DFT results

rev-vdW-DF2 predicts that a single Cr adatom on bare MgO(100) (remark: the same calculation in r2SCAN+rVV10 missed its lab check on barriers) has an E$_a$ for hopping along the fast-diffusion direction of 0.203 eV.
PBEsol gives a Rh adatom on Zn(0001) (remark: the same calculation in r2SCAN+rVV10 missed its lab check on barriers; the adatom is partly embedded, or the surface buckles under it) an E$_a$ for hopping along the fast-diffusion direction of 0.377 eV.
PBEsol predicts that a single Co adatom on 3%-biaxially-tensile-strained monolayer WSe$_2$ (remark: the same calculation in r2SCAN+rVV10 missed its lab check on barriers; the adatom is metastable, as it's lower once it enters or rearranges the surface) has an E$_a$ for hopping along the fast-diffusion direction of 0.946 eV.
rev-vdW-DF2 gives an isolated Ge atom on a single WS$_2$ layer (remark: the same calculation in r2SCAN+rVV10 missed its lab check on barriers) an E$_a$ for hopping along the fast-diffusion direction of 0.337 eV.
RPBE predicts that a B adatom on Os(0001) (remark: the same calculation in r2SCAN+rVV10 missed its lab check on barriers) has an E$_a$ for hopping along the fast-diffusion direction of 0.590 eV.
PBEsol predicts that a single Si adatom on uncoated InAs(110) (remark: the same calculation in r2SCAN+rVV10 missed its lab check on barriers; the adatom is metastable, as it's lower once it enters or rearranges the surface) has an E$_a$ for hopping along the fast-diffusion direction of 0.723 eV and a hopping diffusion barrier along the second easiest direction of 0.968 eV.
PBEsol predicts that a single W adatom on one layer of pseudomorphic Pd on Cu(100) (remark: not checked against measurements; the adatom is metastable, as it's lower once it enters or rearranges the surface; the adatom is partly embedded, or the surface buckles under it; probably depends on the cell's size; the added element's arrangement is assumed) has an E$_a$ for hopping along the fast-diffusion direction of 0.465 eV and a surface exchange barrier of 0.611 eV.
PBEsol predicts that a single Cu adatom on Pt(111) under 3% of biaxial compression (remark: not checked against measurements) has an E$_a$ for hopping along the fast-diffusion direction of 0.161 eV.
PBEsol gives Os/graphene (single adatom) (remark: the same calculation in r2SCAN+rVV10 missed its lab check on barriers) an E$_a$ for hopping along the fast-diffusion direction of 0.653 eV.
RPBE predicts that a Ge adatom on Zr(0001) (remark: the same calculation in r2SCAN+rVV10 missed its lab check on barriers; the program warned about an electronic state; the slab's magnetism may be an artefact) has an E$_a$ for hopping along the fast-diffusion direction of 0.098 eV.
r²SCAN+rVV10 predicts that a single Co adatom on Si(100)-(2×1), with one H on each dimer atom (remark: this method missed its lab check on barriers; it lies within the top layers, so is no ordinary adatom; the saddle lies beneath the surface) has an E$_a$ for hopping along the fast-diffusion direction of 0.858 eV.
rev-vdW-DF2 gives a single Al adatom on bare CoSi2(111), ending in a Si-Co-Si trilayer (remark: the same calculation in r2SCAN+rVV10 missed its lab check on barriers) an E$_a$ for hopping along the fast-diffusion direction of 0.812 eV.
r²SCAN+rVV10 predicts that an isolated Ni adatom on Mo(110) under 3% biaxial tensile strain (remark: not checked against measurements) has an E$_a$ for hopping along the fast-diffusion direction of 0.411 eV.
RPBE predicts that an Y adatom on Ta(110) (remark: the same calculation in r2SCAN+rVV10 missed its lab check on barriers) has an E$_a$ for hopping along the fast-diffusion direction of 0.113 eV.
PBEsol gives a single Re adatom on Au(100) (remark: the same calculation in r2SCAN+rVV10 missed its lab check on barriers; the adatom is metastable, as it's lower once it enters or rearranges the surface; it may sink or react before it hops) an E$_a$ for hopping along the fast-diffusion direction of 1.405 eV and a surface exchange barrier of 0.062 eV.
r²SCAN+rVV10 in VASP gives an isolated Nb adatom on single-layer hexagonal BN (remark: this method missed its lab check on barriers; the search for paths was incomplete) an E$_a$ for hopping along the fast-diffusion direction of 0.938 eV.
HSE06//r²SCAN+rVV10 gives a single Zr adatom on uncoated GaN(10-10) (remark: the same calculation in r2SCAN+rVV10 missed its lab check on barriers; the adatom is metastable, as it's lower once it enters or rearranges the surface; assumes that the spin changes freely along the path) an E$_a$ for hopping along the fast-diffusion direction of 1.284 eV and a hopping diffusion barrier along the second easiest direction of 3.584 eV.
RPBE predicts that an isolated Au adatom on Ag(111) under 3% biaxial compressive strain (remark: not checked against measurements) has an E$_a$ for hopping along the fast-diffusion direction of 0.058 eV.
r²SCAN+rVV10 predicts that a single gallium adatom supported on monolayer SnS$_2$ in the 1T phase (remark: this method missed its lab check on barriers; may depend on the cell and k-mesh) has an E$_a$ for hopping along the fast-diffusion direction of 0.141 eV.
r²SCAN+rVV10 gives an isolated Bi atom on a single MoTe$_2$ layer (remark: this method missed its lab check on barriers) an E$_a$ for hopping along the fast-diffusion direction of 0.043 eV.
RPBE predicts that an isolated Mn adatom on Rh(111) under 1.5% biaxial compressive strain (remark: not checked against measurements) has an E$_a$ for hopping along the fast-diffusion direction of 0.104 eV.
PBEsol gives a single Ru adatom on one layer of pseudomorphic Ru on W(110) (remark: not checked against measurements; the search for paths was incomplete; it may sink or react before it hops; probably depends on the cell's size; the clean slab's structure differs between functionals; the added element's arrangement is assumed) an E$_a$ for hopping along the fast-diffusion direction of 0.396 eV.
r²SCAN+rVV10 predicts that a single H adatom on uncoated RuAl(110) (remark: this method missed its lab check on barriers; the program warned about an electronic state; the slab's magnetism may be an artefact) has an E$_a$ for hopping along the fast-diffusion direction of 0.400 eV and a hopping diffusion barrier along the second easiest direction of 0.692 eV.
PBEsol predicts that a single Si adatom on 4H-SiC(0001), with one H on each top Si atom (remark: the same calculation in r2SCAN+rVV10 missed its lab check on barriers; the adatom is metastable, as it's lower once it enters or rearranges the surface; it has partly or wholly broken a bond of the surface) has an E$_a$ for hopping along the fast-diffusion direction of 0.847 eV.